Simulation summary

Al5Ga (space group Cmmm) by DFT-r2SCAN => electron-phonon resistivity at 300 K 3.4 micro-ohm cm
cubic Ba2TiNbO6 (space group Fm-3m) by DFT-r2SCAN => electron-phonon resistivity at 300 K 19.6 micro-ohm cm
tetragonal Mg4Ag3In (space group P4/mmm) by DFT-PBEsol => electron-phonon resistivity at 300 K 7.4 micro-ohm cm
orthorhombic TiPtAu2 (space group Cmcm) by DFT-PBEsol => electron-phonon resistivity at 300 K 42.4 micro-ohm cm
hexagonal CuAg (space group P-6m2) by DFT-r2SCAN => electron-phonon resistivity at 300 K 3.9 micro-ohm cm
TaZrC2 (space group Pmmn), on the lattice of TaNbC2 by DFT-PBEsol => electron-phonon resistivity at 300 K 13.0 micro-ohm cm
tetragonal BaLaZr2O5 (space group P4/mmm) by DFT-r2SCAN => electron-phonon resistivity at 300 K 105.8 micro-ohm cm
hexagonal CaMgSn (space group P63mc) by DFT-PBEsol (remark: doubtful) => electron-phonon resistivity at 300 K 33.3 micro-ohm cm
fcc silver, (110) plane strained biaxially by +1.5% by DFT-PBEsol => electron-phonon resistivity at 300 K 1.8 micro-ohm cm; vs expt.: unstrained Ag (Fm-3m): resistivity 1.59 μΩ cm (DC)
orthorhombic TiNbRh4Al2 (space group Pmm2) by DFT-PBEsol => electron-phonon resistivity at 300 K 92.4 micro-ohm cm
monoclinic Co2Al5 (space group C2/m) by DFT-PBEsol => electron-phonon resistivity at 300 K 22.3 micro-ohm cm
BaAuZn2Si (space group I4mm) by DFT-r2SCAN => electron-phonon resistivity at 300 K 21.4 micro-ohm cm
CaPtSi2 (space group P63/mmc) by DFT-PBEsol => electron-phonon resistivity at 300 K 62.2 micro-ohm cm
tetragonal ZrRuAg2 (space group P4/mmm) by DFT-r2SCAN => electron-phonon resistivity at 300 K 15.4 micro-ohm cm
tetragonal In2Pd3Zn (space group P4/mmm) by DFT-PBEsol => electron-phonon resistivity at 300 K 11.4 micro-ohm cm
cubic PtRu3 (space group Pm-3m), in the PtCu3 lattice by DFT-r2SCAN => electron-phonon resistivity at 300 K 5.0 micro-ohm cm
cubic HfCuNiAl (space group F-43m) by DFT-r2SCAN => electron-phonon resistivity at 300 K 29.1 micro-ohm cm
hexagonal BaNiCuSi (space group P63mc) by DFT-PBEsol => electron-phonon resistivity at 300 K 19.7 micro-ohm cm
LaIrNi (space group Imma) by DFT-PBEsol => electron-phonon resistivity at 300 K 36.3 micro-ohm cm
tetragonal YTiRu2 (space group P4/mmm) by DFT-PBEsol => electron-phonon resistivity at 300 K 5.9 micro-ohm cm
hexagonal Ti4C2GeAl (space group P-6m2) by DFT-PBEsol => electron-phonon resistivity at 300 K 17.0 micro-ohm cm
LaAuAlSi2 (space group I4mm) by DFT-r2SCAN => electron-phonon resistivity at 300 K 26.9 micro-ohm cm
rhombohedral SrCa (space group R-3m), in the BaCa lattice by DFT-r2SCAN => electron-phonon resistivity at 300 K 11.3 micro-ohm cm
tetragonal Zr4ZnSn (space group I422) by DFT-PBEsol => electron-phonon resistivity at 300 K 59.8 micro-ohm cm
orthorhombic CaRhAg (space group Imma) by DFT-PBEsol => electron-phonon resistivity at 300 K 36.4 micro-ohm cm
cubic Y3Zr (space group Pm-3m) by DFT-PBEsol => electron-phonon resistivity at 300 K 45.0 micro-ohm cm
tetragonal AgY2 (space group P4/mmm) by DFT-PBEsol => electron-phonon resistivity at 300 K 42.0 micro-ohm cm
SrCaCu2Si2 (space group P4mm) by DFT-PBEsol => electron-phonon resistivity at 300 K 23.4 micro-ohm cm
trigonal LaAu2AgAl2 (space group P-3m1), in the SrAu2AgAl2 lattice by DFT-r2SCAN => electron-phonon resistivity at 300 K 22.0 micro-ohm cm
TiTaNbMo3 (space group Cmm2) by DFT-r2SCAN => electron-phonon resistivity at 300 K 15.2 micro-ohm cm
hexagonal ZrNiZnAl (space group P-6m2) by DFT-r2SCAN => electron-phonon resistivity at 300 K 37.2 micro-ohm cm
Mo2Nb3N5 (space group P-6m2) by DFT-r2SCAN => electron-phonon resistivity at 300 K 99.0 micro-ohm cm